We ran HSE06 on r2SCAN+rVV10 geometries on Sn-doped m-Hf₀.₅Zr₀.₅O₂ (P21/c), 37.5 cat% Sn (fully relaxed, single Sn₁₂Hf₁₀Zr₁₀O₆₄ SQS) (remark: not checked against measurements; the monoclinic phase is strongly distorted) and found that its theoretical band gap (counting any defect levels) is 4.89 eV. We ran r2SCAN-D4//PBE0-D3(BJ) on the gas-phase reaction Al(N(CH3)2)2(iPr-amd) → Al(CH3CH(CH3)NC(CH2)NCH(CH3)CH3)(N(CH3)2) + HN(CH3)2 (iPr-amd: N,N'-diisopropylacetamidinate) (remark: not checked against measurements) and found that its reaction enthalpy at 298 K is 233.1 kJ/mol. We ran HSE on C substituting for Cl in free-standing monolayer BiOCl (remark: the same atoms are lower as another defect; such sites, shapes and spins missed their lab check) and found that its net spin moment (charge 0) is 1 μB, its distance from the C atom to its nearest neighbour, O (charge 0) is 1.33 Å, its Bader charge of the C atom (charge 0) is -0.09 e, its net spin moment (charge -1) is 2 μB, its distance from the C atom to its nearest neighbour, Bi (charge -1) is 2.37 Å and its Bader charge of the C atom (charge -1) is -0.89 e. When the (N_O–V_O) defect complex in Si₂N₂O (space group Cmc2₁, No. 36) (charge 0, spin 1/2, about Cs symmetry, nucleus: Si with 4 N at 1.69 to 1.73 Å, 1.69 Å from the atom with the most spin, mean of 2 alike) is calculated with r2SCAN on HSE06 geometries, the net spin on the atom (in its Voronoi cell) is -0.003 electrons. We ran HSE06 on r2SCAN geometries on an O atom (neighbours Ga at 1.89 Å (which has 3 O), Zn at 2.02 Å (4 O), Zn at 2.04 Å (4 O), In at 2.26 Å (6 O); 2.75 Å from the defect) at interstitial H (charge -1; as H on metal; nearest metals Ga at 1.6 Å, Ga at 2.5 Å, Zn at 2.8 Å, Zn at 2.9 Å and Zn at 3.4 Å) in In-Ga-Zn oxide (amorphous, 1:3:2 metal atomic ratio) (remark: such values missed their lab check; a learned potential made the glass; usually not the lowest form at this charge; includes a lasting rearrangement of the glass; the sign means little, as η is near 1) and found that its quadrupole coupling C_Q of ¹⁷O is 2.86 MHz and its field-gradient asymmetry η is 0.90. We ran rev-vdW-DF2 on adsorbed CH₃N(CH₃)CH₂CH on Si-terminated CoSi₂(111) and found that its net Bader charge on the adsorbate is -0.95 e, its work function change on adsorption (one adsorbate per 1.12 nm²) is -1.19 eV and its highest harmonic wavenumber of the adsorbate is 3046 cm-1. We ran BEEF-vdW on rev-vdW-DF2 geometries on an ordered monolayer of the thiol C12H10S (R-SH → RS* + H*, R = biphenyl-4-yl, H* on a surface anion) on bare α-Al2O3(0001) (remark: this kind of calculation missed its lab check) and found that its packing density with the lowest energy per molecule (out of 2.56, 3.41 and 5.11) is 3.41 molecules/nm². When a single gas-phase pair of neutral Ta and Ir atoms (lowest-lying state found, central collision (b = 0), energy in the centre-of-mass frame) is calculated with scalar-relativistic LDA (remark: not checked against measurements; lacks spin-orbit coupling, which matters here), the distance of closest approach (at 1 eV) is 1.639 Å, the distance of closest approach (at 3 eV) is 1.608 Å, the distance of closest approach (at 10 eV) is 1.528 Å, the distance of closest approach (at 30 eV) is 1.394 Å and the distance of closest approach (at 100 eV) is 1.191 Å. When parallel-stacked bilayer MoSe₂ in AbA AbA registry (layers pressed together at 0.5 GPa, registry given from bottom to top, anions as capital letters) is calculated with optB86b-vdW (remark: not checked against measurements; sensitive to the choice of valence shells), the energy (enthalpy) relative to AbA BcB stacking is 92.54 meV per unit cell and the interlayer spacing between the facing atomic planes is 3.712 Å. When an O atom (in Cl3H2MoO2; bonded to H and Mo; donating an H bond to O; one of 2 alike) of the adsorbed product of the step O-MoOCl3* + H2O → O-MoCl3(OH)2* (earlier: MoOCl4 binds at O-H and loses Cl as HCl) on α-cristobalite SiO2(101) with 4.9 single silanols per nm² (coverage 0.61 per nm²) is calculated with r2SCAN+rVV10 (remark: the product may have lower forms), the bond length O-H is 1.00 Å, the bond length O-Mo is 1.84 Å, the hydrogen-bond length from H to its acceptor (donated to O) is 1.66 Å and the height above the adsorbate-free surface's top heavy atom is 1.3 Å. We ran HSE06 on r2SCAN geometries on an O atom (bonded to 3 Ga; 2.70 Å from the defect) at interstitial H (charge -1; as H on metal; nearest metals Ga at 1.6 Å, Ga at 1.9 Å, Ga at 2.8 Å, Ga at 2.9 Å and Ga at 2.9 Å) in Ga₂O₃ in the amorphous state (remark: such values missed their lab check; a learned potential made the glass; usually not the lowest form at this charge) and found that its quadrupole coupling C_Q of ¹⁷O is 4.15 MHz. When Cl on C's site in C (space group Fd-3m) (charge -1, 2 unpaired electrons) is calculated with GGA-PBEsol (remark: from a small supercell, whose images affect the defect strongly), the distance from Cl to C (the 2 nearest C) is 1.73 Å and the distance from Cl to C (the 3rd to 4th nearest C) is 2.05 Å. We ran PBE0-D3(BJ) on gaseous Ru(PhEt)(chd) (PhEt: ethylbenzene, chd: 1,3-cyclohexadiene) and found that its dipole moment is 1.98 D, its HOMO energy is -5.34 eV, its theoretical HOMO-LUMO gap is 5.06 eV, its zero-point energy is 745.1 kJ/mol, its standard entropy at 298 K is 487 J/(mol K) and its harmonic wavenumber of the strongest infrared band is 3016 cm-1. We ran ωB97M-V with measured sublimation enthalpies on the reaction Rh(C2H4)2(acac)(g) + 8 H2O(g) → Rh(s) + 2 C2H4(g) + 5 CO2(g) + 23/2 H2(g) (acac: acetylacetonate) (remark: this method missed its lab check) and found that its reaction enthalpy at 298 K is 3.39 eV. We ran LAK on r2SCAN geometries on an In atom (bonded to 5 O; 3.96 Å from the defect) at an O vacancy (charge +2; the missing O was bonded to 1 In and 3 Zn; nearest metals In at 2.3 Å, Zn at 2.4 Å, Zn at 2.5 Å, Zn at 2.7 Å and Zn at 3.3 Å) in amorphous In-Zn-O with In:Zn = 1:2 (remark: such values missed their lab check, which had only other elements; a learned potential made the glass) and found that its quadrupole coupling C_Q of ¹¹⁵In is 205 MHz. We ran LAK on r2SCAN geometries on an O atom (bonded to 1 In, 1 Ga and 1 Zn; 2.03 Å from the defect) at interstitial H (charge +1; as a hydroxyl; nearest metals Zn at 2.4 Å, Zn at 2.5 Å, In at 2.7 Å, Ga at 2.7 Å and Zn at 2.8 Å) in a-InGaZnO₄ model prepared by cooling at 3 K/ps (remark: such values missed their lab check; a learned potential made the glass; includes a lasting rearrangement of the glass) and found that its quadrupole coupling C_Q of ¹⁷O is 5.09 MHz. We ran optB88-vdW//rev-vdW-DF2 on dissociation of adsorbed cyclo[CH(SiI₂)CHCHCHCH] into adsorbed Cp and adsorbed SiI₂ on Ru/Si-terminated CsCl-type RuSi(110) (remark: the same calculation in rev-vdW-DF2 missed its lab check) and found that its activation barrier from the adsorbed reactant is 0.81 eV. When reacted NF3 (split into N (on N) and 3 × F (on Al)) on clean (10-10)-oriented AlN surface (1.08 nm⁻² coverage) is calculated with r2SCAN on r2SCAN+rVV10 geometries (remark: other products may be lower), the shift of the vacuum level by the adsorbate (relative to the adsorbate-free surface) is 1.75 eV. When the gas-phase reaction La(Me-amd)3 + H2O → La(OH)(Me-amd)2 + HMe-amd (Me-amd: N,N'-dimethylacetamidinato) is calculated with transition-state theory on ωB97M(2)//PBE0-D3(BJ) (remark: not checked against measurements; the saddle lies below the separated products; the reactants first form a complex; the barrier from the reactants' complex may be much higher), the log10 of the rate per molecule in s⁻¹ under 100 Pa of the co-reactant (200 °C) is 6.9, the log10 of the rate per molecule in s⁻¹ under 100 Pa of the co-reactant (300 °C) is 5.9 and the log10 of the rate per molecule in s⁻¹ under 100 Pa of the co-reactant (400 °C) is 5.0. We ran r2SCAN+rVV10 + harmonic transition-state theory on rescaled rev-vdW-DF2 geometries and vibrations on hydrogen in-diffusion at the stepped Mo(321) surface (without tunnelling corrections, from the most favourable site in the first 2.15 Å below the surface to the most favourable one 2.15–4.3 Å deep, 1.8 H atoms/nm²) and found that its log10 of the rate constant in s⁻¹ (200 °C) is 10.9, its log10 of the rate constant in s⁻¹ (300 °C) is 11.3 and its log10 of the rate constant in s⁻¹ (400 °C) is 11.6. When the conversion of adsorbed Mo(NH)F₂ to adsorbed Mo(HF)NF on Mo/N-terminated β-Mo₂N(001) is calculated with harmonic transition-state theory on r2SCAN+rVV10//rev-vdW-DF2 (remark: the same calculation in rev-vdW-DF2 missed its lab check on barriers; no saddle, and the path may rise further), the log10 of the forward rate constant in s⁻¹ (200 °C) is -5.6, the log10 of the forward rate constant in s⁻¹ (300 °C) is -2.1 and the log10 of the forward rate constant in s⁻¹ (400 °C) is 0.3. When the wet chemical oxidation of the Si-Si bond in silicon (cluster model Si(OH)₃-SiH₃) by aqueous HO₂⁻ (3 extra explicit H2O, [etchant] = 1 M, multistep oxidation pathway) is calculated with ωB97M-V/C-PCM//B3LYP-D4 (remark: this method missed its lab check), the Gibbs energy barrier at 25 °C (largest rise from the reactants or any minimum reached first) is 27.4 kJ/mol and the log10 of the Eyring rate per bond in s⁻¹ (25 °C, 1 mol/L of etchant) is 8.0. When the Nb-on-Li substitutional defect at the 180° ferroelectric domain wall parallel to (11-20) in R3c LiNbO₃ (Y-type wall, q = +4, defect at (0.25, 0.25, 0.25) in the rhombohedral cell of the paraelectric parent, 82 Å² of wall per defect) is calculated with PBEsol on r2SCAN+rVV10 geometries (remark: not checked against measurements; uncorrected for its images' field, which can attract the wall), the barrier for the wall to step through the defect (easier direction) is 1.110 eV, the barrier for the wall to step through the defect (harder direction) is 1.121 eV, the highest overall climb for the wall to pass the defect (easier direction) is 1.159 eV and the highest overall climb for the wall to pass the defect (harder direction) is 1.227 eV. We ran r2SCAN ΔSCF on r2SCAN+rVV10 geometries on an O atom (bonded to C, and to Si of the surface) of intact adsorbed HCOOH on bare (100)-oriented silicon surface with asymmetric dimers in a primitive (2×2) pattern (0.85 nm⁻² coverage) (remark: not checked against measurements; at best metastable, as a reacted form is lower) and found that its core-level O 1s binding-energy shift (relative to O bonded to C in gaseous HCOOH) is -2.93 eV, its initial-state part of the O 1s shift (relative to O bonded to C in gaseous HCOOH) is 0.34 eV and its final-state (screening) part of the O 1s shift (relative to O bonded to C in gaseous HCOOH) is -3.27 eV. We ran ωB97M-V//ωB97X-D3(BJ) on gaseous Se(NHMe) (name: (methylamido)selenium) (remark: not checked against measurements) and found that its adiabatic electron affinity is 1.33 eV. We ran PBE0-D3(BJ)//ωB97X-D3(BJ) on the homogeneous gas reaction in which IrCl(CO)₃ and Al(CH₃)₃ swap ligands to yield Ir(CH₃)(CO)₃ and Al(CH₃)₂Cl (remark: not checked against measurements) and found that its reaction enthalpy at 298 K is -54.9 kJ/mol. When NH₂ adlayer on the Al-terminated θ-CuAl₂(001) surface (1.46 nm² surface supercell) is calculated with rev-vdW-DF2, the work function (0.7 per nm²) is 3.74 eV, the mean Bader charge per adsorbate (0.7 per nm²) is -0.90 e, the work function (2.7 per nm²) is 2.92 eV, the mean Bader charge per adsorbate (2.7 per nm²) is -0.91 e, the work function (5.5 per nm²) is 2.26 eV and the mean Bader charge per adsorbate (5.5 per nm²) is -0.94 e. We ran r²SCAN on O interstitial at the (112) coherent twin boundary in W (space group Im-3m, No. 229) and found that its Bader charge of O (on the lowest site in the fault) is -1.34 e, its distance from O to its nearest atom (on the lowest site in the fault) is 2.029 Å, its Bader charge of O (far from the fault) is -1.30 e, its distance from O to its nearest atom (far from the fault) is 1.954 Å and its relaxation volume (far from the fault) is 9.4 Å³. When an O atom (neighbours Zn at 1.94 Å (which has 3 O), Zn at 2.03 Å (4 O), Zn at 2.04 Å (4 O), In at 2.10 Å (5 O); 1.7 Å from the defect) at an O vacancy (charge +2; the missing O was bonded to 1 In and 3 Zn; nearest metals Zn at 2.0 Å, Zn at 2.2 Å, Zn at 2.5 Å, In at 2.6 Å and Zn at 3.4 Å) in amorphous In-Zn oxide (In:Zn = 1:1) is calculated with r²SCAN (remark: such values missed their lab check; a learned potential made the glass), the quadrupole coupling C_Q of ¹⁷O is -2.21 MHz and the field-gradient asymmetry η is 0.66. When the (B_Si–Oᵢ) defect complex in 4H-SiC (4H polytype, charge 0, spin 1/2, on the hexagonal site of Si, about C1 symmetry, nucleus: O with 1 B at 1.38 Å and 1 C at 1.44 Å, part of the defect, 2.29 Å from the atom with the most spin) is calculated with PBEsol on HSE06 geometries, the isotropic ¹⁷O hyperfine coupling a is -132 MHz, the axial ¹⁷O hyperfine coupling b (A∥ = a + 2b) is -10.5 MHz, the quadrupole coupling eQVzz/h of ¹⁷O is -9.33 MHz and the net spin on the atom (in its Voronoi cell) is 0.079 electrons. We ran CCSD(T) with measured sublimation enthalpies and rev-vdW-DF2's formation energy of the solid on the reaction NiCp2(g) + 1/2 Si2H6(g) → NiSi(s) + 2 CpH(g) + 1/2 H2(g) and found that its reaction enthalpy at 298 K is -1.50 eV. When a C atom (bonded to 2 H, O and C) of intact adsorbed BuOH on Ru(0001) with a quarter monolayer of atomic oxygen adsorbed at hcp hollows in a (2×2) arrangement (0.99 nm⁻² coverage) is calculated with r2SCAN on r2SCAN+rVV10 geometries, the Bader charge of C (ground state) is 0.43 e, the Bader charge of C (with the core hole, counting its charge) is -0.62 e and the adsorbate's gain of Bader electrons with the core hole (which overstates the charge transfer) is 0.33.